Relaxed structures from a DFT study of interstitial Pt at the 30° Shockley partial in Si (Fd-3m)

They can include metastable forms and reference structures, such as a clean host or a free molecule. Learned potentials proposed many of the starting structures, and made any amorphous part.

The defect in the dipole's cell (PtSi576), relaxed in r2SCAN:
577
Lattice="20.5541 -18.8822 0.9265 19.5229 18.8822 -0.7957 0 0 15.3992" pbc="T T T"
Si 11.993 9.027 -0.311
Si 27.569 9.826 -0.267
Si 25.381 6.677 -0.184
Si 25.363 9.024 -0.187
Si 14.234 9.805 -0.195
Si 14.262 12.172 -0.168
Si 21.017 2.742 -0.052
Si 16.551 3.531 -0.086
Si 23.224 3.534 -0.082
Si 16.502 5.887 -0.149
Si 23.172 5.886 -0.13
Si 18.726 6.668 -0.123
Si 18.709 9.024 -0.134
Si 20.932 9.807 -0.133
Si 20.942 12.164 -0.101
Si 16.502 12.955 -0.105
Si 23.161 12.951 -0.13
Si 23.198 15.307 -0.062
Si 16.557 15.316 -0.023
Si 18.803 16.107 -0.007
Si 12.38 -0.411 0.141
Si 14.552 0.388 0.067
Si 21.114 0.389 0.053
Si 25.722 -2.739 0.228
Si 30.254 -3.476 0.299
Si 12.423 -2.778 0.266
Si 28.075 -6.672 0.396
Si 10.29 -6.034 0.435
Si 10.286 -3.726 0.437
Si 30.3 -5.85 0.492
Si 8.05 -6.725 0.555
Si 5.881 -2.772 0.673
Si 32.75 -2.642 0.8
Si 5.954 -0.392 0.851
Si 3.79 0.411 0.944
Si 39.553 -0.406 1.072
Si 37.363 0.402 1.122
Si 4.065 2.765 1.165
Si 6.334 3.531 1.245
Si 32.878 -0.324 1.264
Si 6.378 5.895 1.321
Si 33.113 3.608 1.428
Si 33.133 5.947 1.476
Si 8.628 6.649 1.521
Si 30.904 2.863 1.635
Si 28.701 6.719 1.602
Si 28.689 9.056 1.628
Si 10.877 9.851 1.583
Si 9.187 -0.624 1.718
Si 10.95 2.693 1.682
Si 13.138 5.876 1.683
Si 26.503 5.905 1.73
Si 15.36 9.027 1.743
Si 24.254 9.803 1.748
Si 28.759 -0.262 1.831
Si 24.346 2.751 1.842
Si 13.175 3.514 1.763
Si 26.543 3.555 1.773
Si 19.843 5.882 1.81
Si 15.369 6.666 1.761
Si 22.06 6.666 1.797
Si 22.039 9.019 1.788
Si 17.591 9.81 1.788
Si 17.611 12.169 1.82
Si 24.256 12.151 1.776
Si 19.84 12.954 1.834
Si 24.467 0.398 1.925
Si 17.679 2.743 1.861
Si 19.896 3.527 1.864
Si 19.894 15.311 1.907
Si 22.118 16.109 1.886
Si 28.865 -2.578 1.958
Si 15.596 -0.401 2.041
Si 22.265 -0.398 1.969
Si 11.247 0.367 2.037
Si 17.8 0.391 2.001
Si 17.964 -16.111 2.095
Si 20.19 -15.318 2.08
Si 20.173 -3.535 2.11
Si 15.724 -2.754 2.127
Si 22.388 -2.751 2.113
Si 20.239 -12.961 2.151
Si 15.822 -12.156 2.204
Si 22.469 -12.179 2.169
Si 15.822 -9.807 2.229
Si 22.484 -9.82 2.198
Si 18.038 -9.025 2.192
Si 24.716 -9.045 2.247
Si 18.015 -6.673 2.179
Si 24.708 -6.683 2.227
Si 13.571 -5.905 2.242
Si 20.232 -5.889 2.169
Si 13.527 -3.552 2.192
Si 26.792 -3.553 2.217
Si 30.885 0.588 2.223
Si 11.388 -9.063 2.347
Si 26.946 -5.909 2.308
Si 9.171 -2.884 2.328
Si 29.203 -9.85 2.406
Si 11.376 -6.726 2.371
Si 31.446 -6.642 2.473
Si 6.944 -5.956 2.5
Si 6.964 -3.617 2.547
Pt 31.101 -2.862 2.511
Si 33.703 -5.905 2.671
Si 7.258 0.366 2.699
Si 33.782 -3.544 2.786
Si 36.041 -2.755 2.852
Si 2.718 -0.405 2.862
Si 0.528 0.4 2.916
Si 36.3 -0.402 3.049
Si 34.132 0.392 3.151
Si 7.478 2.706 3.153
Si 34.199 2.772 3.311
Si 32.028 6.717 3.42
Si 9.749 3.433 3.538
Si 29.794 3.711 3.528
Si 9.754 5.824 3.48
Si 29.789 6.021 3.536
Si 11.996 9.027 3.538
Si 11.99 6.647 3.58
Si 27.583 9.811 3.582
Si 14.318 2.734 3.728
Si 27.649 2.778 3.7
Si 16.496 5.882 3.702
Si 23.182 5.885 3.719
Si 18.721 6.666 3.727
Si 25.391 6.68 3.665
Si 18.708 9.023 3.714
Si 25.368 9.029 3.662
Si 14.235 9.81 3.657
Si 20.932 9.809 3.716
Si 14.26 12.179 3.684
Si 20.948 12.166 3.746
Si 23.17 12.953 3.717
Si 27.685 0.411 3.803
Si 21.025 2.743 3.797
Si 16.544 3.525 3.766
Si 23.233 3.532 3.768
Si 16.502 12.954 3.75
Si 16.572 15.314 3.843
Si 23.219 15.31 3.782
Si 18.954 -0.395 3.917
Si 25.514 -0.393 3.896
Si 14.438 0.385 3.948
Si 21.157 0.391 3.893
Si 18.806 16.107 3.851
Si 21.276 -16.114 3.998
Si 16.884 -15.312 4.046
Si 23.518 -15.322 4.023
Si 19.052 -2.749 4.025
Si 12.226 -0.429 4.047
Si 16.918 -12.956 4.111
Si 23.574 -12.964 4.097
Si 19.137 -12.171 4.085
Si 19.144 -9.815 4.115
Si 21.368 -9.033 4.119
Si 21.348 -6.677 4.104
Si 16.902 -5.892 4.105
Si 23.573 -5.898 4.133
Si 16.846 -3.54 4.051
Si 23.501 -3.541 4.071
Si 12.415 -2.775 4.123
Si 25.71 -2.74 4.12
Si 25.817 -12.192 4.164
Si 12.509 -9.834 4.242
Si 25.841 -9.827 4.187
Si 14.713 -9.028 4.163
Si 14.693 -6.68 4.155
Si 28.082 -9.053 4.307
Si 28.096 -6.677 4.271
Si 10.245 -5.914 4.292
Si 10.226 -3.553 4.3
Si 8.047 -6.725 4.407
Si 30.361 -5.95 4.433
Si 5.921 -2.791 4.514
Si 30.522 -3.617 4.61
Si 6.133 -0.429 4.638
Si 3.926 0.392 4.747
Si 30.935 0.592 4.68
Si 32.728 -2.762 4.793
Si 32.986 -0.409 5.048
Si 39.5 -0.406 4.964
Si 37.309 0.401 5.034
Si 4.084 2.756 5.004
Si 6.347 3.517 5.079
Si 6.385 5.884 5.163
Si 33.13 3.614 5.254
Si 33.138 5.951 5.322
Si 30.934 2.846 5.354
Si 8.632 6.638 5.369
Si 10.922 2.68 5.546
Si 13.129 5.866 5.537
Si 28.698 6.721 5.498
Si 28.689 9.058 5.501
Si 10.894 9.79 5.465
Si 28.984 -0.363 5.648
Si 13.159 3.499 5.616
Si 26.539 3.554 5.625
Si 26.498 5.905 5.587
Si 15.363 6.657 5.612
Si 22.061 6.666 5.643
Si 15.359 9.02 5.592
Si 22.038 9.018 5.636
Si 17.592 9.804 5.638
Si 24.253 9.801 5.597
Si 24.251 12.148 5.63
Si 17.684 2.744 5.707
Si 24.342 2.749 5.702
Si 19.899 3.528 5.711
Si 19.845 5.883 5.657
Si 17.617 12.163 5.669
Si 19.846 12.952 5.681
Si 22.133 16.109 5.729
Si 15.631 -0.402 5.845
Si 22.244 -0.4 5.849
Si 17.826 0.392 5.821
Si 24.44 0.394 5.822
Si 19.908 15.309 5.755
Si 20.185 -15.316 5.938
Si 17.957 -16.112 5.958
Si 20.236 -12.959 6.005
Si 15.825 -12.155 6.049
Si 22.466 -12.173 6.022
Si 22.486 -9.814 6.049
Si 18.037 -9.025 6.044
Si 18.012 -6.673 6.033
Si 20.228 -5.891 6.022
Si 13.532 -3.556 6.04
Si 20.163 -3.537 5.967
Si 15.729 -2.755 5.968
Si 22.374 -2.753 5.974
Si 11.089 0.348 5.987
Si 15.822 -9.806 6.079
Si 24.72 -9.035 6.098
Si 24.712 -6.672 6.073
Si 13.576 -5.908 6.084
Si 26.907 -3.516 6.061
Si 11.388 -9.067 6.171
Si 11.379 -6.731 6.171
Si 26.946 -5.884 6.154
Si 29.134 -2.678 6.169
Si 29.206 -9.864 6.261
Si 9.144 -2.873 6.306
Si 31.476 -6.73 6.376
Si 6.938 -5.958 6.354
Si 6.945 -3.621 6.426
Si 33.714 -5.922 6.546
Si 33.838 -3.558 6.691
Si 36.064 -2.768 6.73
Si 2.783 -0.404 6.66
Si 0.591 0.4 6.728
Si 7.092 0.394 6.652
Si 36.16 -0.398 6.945
Si 9.142 -0.621 6.962
Si 33.951 0.43 7.047
Si 7.449 2.722 7.024
Si 34.163 2.79 7.165
Si 9.748 5.823 7.337
Si 32.029 6.718 7.268
Si 9.733 3.437 7.396
Si 29.854 3.539 7.36
Si 29.832 5.902 7.376
Si 11.992 6.626 7.444
Si 12.008 8.997 7.409
Si 27.568 9.826 7.43
Si 27.661 2.765 7.537
Si 25.381 6.676 7.515
Si 25.362 9.024 7.511
Si 14.243 9.795 7.513
Si 14.275 12.161 7.541
Si 27.852 0.417 7.598
Si 14.331 2.733 7.574
Si 21.016 2.743 7.648
Si 16.55 3.53 7.613
Si 23.224 3.533 7.619
Si 16.501 5.886 7.551
Si 23.172 5.885 7.57
Si 18.726 6.667 7.576
Si 18.709 9.023 7.566
Si 20.932 9.807 7.567
Si 20.943 12.163 7.599
Si 16.515 12.947 7.6
Si 23.161 12.952 7.569
Si 23.2 15.308 7.639
Si 25.637 -0.395 7.716
Si 16.608 15.306 7.7
Si 18.835 16.107 7.706
Si 21.292 -16.113 7.842
Si 12.379 -0.412 7.839
Si 18.911 -0.398 7.778
Si 14.55 0.387 7.765
Si 21.115 0.389 7.753
Si 16.865 -15.313 7.901
Si 23.532 -15.322 7.864
Si 23.582 -12.963 7.941
Si 19.132 -12.172 7.937
Si 16.834 -3.538 7.904
Si 23.525 -3.535 7.909
Si 19.039 -2.75 7.878
Si 25.751 -2.745 7.946
Si 16.91 -12.956 7.963
Si 25.825 -12.194 8.008
Si 19.145 -9.815 7.964
Si 25.846 -9.824 8.032
Si 14.707 -9.033 8.014
Si 21.369 -9.031 7.97
Si 14.681 -6.683 8.008
Si 21.353 -6.674 7.952
Si 16.891 -5.891 7.956
Si 23.578 -5.893 7.981
Si 12.421 -2.779 7.964
Si 12.493 -9.818 8.092
Si 28.091 -6.662 8.108
Si 10.289 -6.034 8.133
Si 10.284 -3.726 8.135
Si 30.328 -3.444 8.147
Si 28.085 -9.044 8.153
Si 30.328 -5.842 8.214
Si 8.049 -6.725 8.254
Si 5.883 -2.772 8.373
Si 32.61 -2.718 8.543
Si 5.955 -0.392 8.551
Si 3.792 0.411 8.644
Si 39.558 -0.405 8.774
Si 37.367 0.402 8.827
Si 4.066 2.765 8.865
Si 6.334 3.53 8.945
Si 32.83 -0.374 8.982
Si 6.378 5.895 9.021
Si 33.116 3.613 9.129
Si 33.134 5.951 9.176
Si 8.628 6.646 9.222
Si 30.907 2.877 9.336
Si 28.701 6.718 9.297
Si 28.688 9.056 9.325
Si 10.88 9.835 9.287
Si 9.187 -0.625 9.417
Si 10.951 2.69 9.383
Si 13.143 5.864 9.391
Si 26.504 5.902 9.424
Si 15.366 9.019 9.448
Si 24.252 9.807 9.444
Si 24.348 2.747 9.541
Si 13.177 3.505 9.467
Si 26.546 3.549 9.465
Si 19.842 5.882 9.509
Si 15.372 6.659 9.464
Si 22.058 6.666 9.495
Si 22.039 9.019 9.487
Si 17.596 9.805 9.492
Si 17.617 12.164 9.526
Si 24.255 12.153 9.475
Si 19.845 12.952 9.537
Si 28.834 -0.375 9.612
Si 24.475 0.393 9.623
Si 17.678 2.743 9.56
Si 19.894 3.528 9.562
Si 19.911 15.308 9.619
Si 22.129 16.108 9.593
Si 15.594 -0.401 9.739
Si 22.27 -0.398 9.667
Si 11.247 0.365 9.737
Si 17.798 0.391 9.699
Si 17.968 -16.112 9.798
Si 20.193 -15.317 9.78
Si 20.172 -3.535 9.809
Si 15.72 -2.754 9.826
Si 22.387 -2.751 9.81
Si 20.241 -12.96 9.851
Si 15.822 -12.155 9.903
Si 22.471 -12.177 9.868
Si 15.822 -9.806 9.928
Si 22.487 -9.817 9.897
Si 18.037 -9.025 9.892
Si 24.719 -9.039 9.945
Si 18.014 -6.672 9.878
Si 24.708 -6.677 9.922
Si 13.57 -5.905 9.941
Si 20.23 -5.889 9.868
Si 13.523 -3.552 9.891
Si 26.9 -3.525 9.911
Si 30.894 0.617 9.948
Si 11.387 -9.062 10.044
Si 26.939 -5.888 10.001
Si 9.172 -2.884 10.028
Si 29.126 -2.703 9.986
Si 29.203 -9.853 10.107
Si 11.375 -6.725 10.069
Si 31.453 -6.661 10.174
Si 6.944 -5.955 10.199
Si 6.964 -3.617 10.248
Si 33.703 -5.907 10.371
Si 7.259 0.365 10.399
Si 33.752 -3.539 10.45
Si 36.024 -2.772 10.532
Si 2.722 -0.404 10.563
Si 0.533 0.402 10.616
Si 36.294 -0.415 10.744
Si 34.128 0.386 10.831
Si 7.479 2.706 10.853
Si 34.2 2.769 11.004
Si 32.026 6.724 11.117
Si 9.749 3.431 11.238
Si 29.792 3.723 11.227
Si 9.754 5.822 11.18
Si 29.787 6.03 11.234
Si 11.996 9.021 11.238
Si 11.991 6.642 11.281
Si 27.583 9.812 11.279
Si 14.32 2.731 11.432
Si 27.649 2.782 11.39
Si 16.498 5.879 11.405
Si 23.181 5.886 11.415
Si 18.723 6.664 11.429
Si 25.387 6.689 11.353
Si 18.711 9.021 11.418
Si 25.366 9.035 11.356
Si 14.234 9.808 11.356
Si 20.934 9.808 11.418
Si 14.257 12.177 11.381
Si 20.95 12.164 11.449
Si 16.499 12.954 11.45
Si 23.172 12.953 11.419
Si 27.688 0.414 11.499
Si 21.023 2.745 11.493
Si 16.544 3.523 11.468
Si 23.23 3.532 11.462
Si 16.557 15.314 11.53
Si 23.225 15.31 11.488
Si 18.797 16.108 11.548
Si 18.951 -0.395 11.613
Si 25.519 -0.395 11.596
Si 14.439 0.382 11.65
Si 21.153 0.392 11.587
Si 21.279 -16.112 11.698
Si 16.885 -15.311 11.744
Si 23.521 -15.319 11.723
Si 16.843 -3.539 11.749
Si 19.048 -2.749 11.721
Si 12.226 -0.43 11.748
Si 16.918 -12.955 11.81
Si 23.577 -12.96 11.796
Si 19.138 -12.17 11.785
Si 19.145 -9.814 11.813
Si 21.369 -9.032 11.818
Si 21.348 -6.676 11.802
Si 16.902 -5.891 11.804
Si 23.572 -5.896 11.829
Si 23.515 -3.54 11.756
Si 12.415 -2.775 11.823
Si 25.734 -2.744 11.793
Si 25.819 -12.186 11.863
Si 12.508 -9.828 11.94
Si 25.844 -9.818 11.884
Si 14.713 -9.026 11.862
Si 14.692 -6.678 11.854
Si 30.344 -3.444 11.949
Si 28.085 -9.039 12.002
Si 28.091 -6.658 11.952
Si 10.246 -5.913 11.992
Si 10.226 -3.553 12
Si 8.048 -6.725 12.106
Si 30.33 -5.836 12.054
Si 5.926 -2.791 12.218
Si 6.135 -0.429 12.339
Si 32.624 -2.727 12.36
Si 3.928 0.393 12.448
Si 30.936 0.625 12.401
Si 32.984 -0.394 12.727
Si 39.501 -0.406 12.659
Si 37.31 0.398 12.724
Si 4.085 2.756 12.704
Si 6.347 3.519 12.778
Si 33.132 3.628 12.943
Si 6.385 5.887 12.862
Si 33.139 5.962 13.017
Si 30.933 2.876 13.059
Si 8.631 6.643 13.066
Si 10.876 9.83 13.132
Si 10.923 2.68 13.247
Si 13.128 5.867 13.238
Si 28.697 6.727 13.197
Si 28.689 9.062 13.2
Si 13.159 3.499 13.318
Si 26.524 3.583 13.299
Si 26.491 5.926 13.273
Si 15.363 6.658 13.312
Si 22.062 6.665 13.342
Si 15.358 9.021 13.291
Si 22.04 9.017 13.336
Si 17.591 9.805 13.338
Si 24.254 9.8 13.297
Si 24.253 12.147 13.331
Si 28.972 -0.323 13.354
Si 17.685 2.744 13.408
Si 24.338 2.753 13.396
Si 19.899 3.528 13.41
Si 19.846 5.882 13.358
Si 17.613 12.166 13.369
Si 19.844 12.953 13.381
Si 22.126 16.109 13.429
Si 15.632 -0.403 13.546
Si 22.235 -0.398 13.542
Si 17.826 0.392 13.521
Si 24.428 0.398 13.512
Si 19.898 15.311 13.453
Si 20.185 -15.316 13.636
Si 17.958 -16.113 13.654
Si 20.237 -12.958 13.704
Si 22.467 -12.172 13.721
Si 15.827 -12.149 13.747
Si 22.487 -9.812 13.747
Si 18.039 -9.023 13.743
Si 18.013 -6.671 13.732
Si 20.23 -5.89 13.721
Si 13.533 -3.556 13.74
Si 20.162 -3.536 13.657
Si 26.909 -3.503 13.75
Si 15.73 -2.755 13.669
Si 22.372 -2.751 13.655
Si 11.09 0.348 13.688
Si 15.823 -9.802 13.778
Si 24.72 -9.032 13.796
Si 24.712 -6.667 13.769
Si 13.576 -5.907 13.784
Si 26.945 -5.873 13.842
Si 29.137 -2.654 13.754
Si 11.389 -9.064 13.871
Si 11.38 -6.729 13.871
Si 29.2 -9.857 13.954
Si 31.439 -6.673 14.02
Si 9.147 -2.873 14.007
Si 6.939 -5.959 14.054
Si 6.949 -3.622 14.128
Si 33.687 -5.924 14.23
Si 33.742 -3.561 14.276
Si 35.999 -2.766 14.387
Si 2.781 -0.404 14.36
Si 0.588 0.399 14.426
Si 7.093 0.395 14.353
Si 36.161 -0.397 14.631
Si 9.142 -0.621 14.662
Si 33.97 0.459 14.716
Si 7.449 2.725 14.723
Si 34.167 2.812 14.853
Si 9.746 5.829 15.034
Si 32.031 6.722 14.968
Si 9.733 3.441 15.094
Si 29.851 3.554 15.065
Si 29.833 5.913 15.078
Si 11.985 6.647 15.133
Si 27.795 0.506 15.249
Si 27.638 2.83 15.21
Si 14.332 2.735 15.275
Si 25.615 -0.382 15.409
Si 21.29 -16.115 15.541
Si 18.911 -0.398 15.477
Si 16.87 -15.305 15.596
Si 23.53 -15.324 15.563
Si 23.58 -12.965 15.64
Si 19.135 -12.168 15.636
Si 16.838 -3.537 15.603
Si 23.505 -3.531 15.594
Si 19.045 -2.75 15.576
Si 16.913 -12.95 15.661
Si 25.822 -12.197 15.707
Si 19.147 -9.812 15.664
Si 25.84 -9.829 15.731
Si 14.708 -9.031 15.714
Si 21.371 -9.03 15.669
Si 14.683 -6.681 15.708
Si 21.356 -6.673 15.652
Si 16.893 -5.891 15.656
Si 23.582 -5.89 15.68
Si 12.495 -9.815 15.792
Si 28.077 -9.05 15.851
